{"compound": "Rh(100) with subsurface interstitial O", "system": "5.2 O/nm² adlayer (3 per cell), weakest-bound atom placed in its most stable position 2.15 to 4.3 Å beneath the surface, all others adsorbed", "method": "BEEF-vdW on rescaled rev-vdW-DF2 geometries", "remark": "the same calculation in rev-vdW-DF2 missed its lab check on pure metals; metastable, as a structure with another adatom moved lies lower", "ΔE relative to on-surface O [eV]": 3.09}
{"compound": "bixbyite In₂O₃", "space_group": "Ia-3, #206", "system": "Ca_In, In position of site symmetry C2, defect charge +1", "method": "DFT (r2SCAN)", "off-center displacement of Ca [angstrom]": 0.21}